Calculated properties

## zinc-blende Ge₀.₅Si₀.₅, Si-site Sr (SrSi), ordered structural model, 1×10²⁰ neutral defects per cm³, strontium displaced from the lattice site on relaxation, like an interstitial with an adjacent vacancy, at 300 K within the RTA
HSE06 (partly with r2SCAN force constants) + T-matrix and Boltzmann transport results
remark: the same calculation in r2SCAN missed its lab check; rough, as its electronic state depends on the k-points; the real, disordered material conducts heat much less well; rough, as an atom is too loosely held to be harmonic
ν at 50% cumulative κL: 1.4 THz
phonon mean-free-path threshold below which 50% of heat conduction occurs: 280 nm

## ZnInGaO₄ (R3m), In-site Au (AuIn), BTE-RTA at 300 K, ordered configuration, neutral defect density 1 × 10^20 cm^-3
PBEsol (partly with r2SCAN force constants) + T-matrix and Boltzmann transport results
remark: the same calculation in r2SCAN missed its lab check; the real, disordered material conducts heat much less well
ν at 50% cumulative κL: 1.5 THz
phonon mean-free-path threshold below which 50% of heat conduction occurs: 210 nm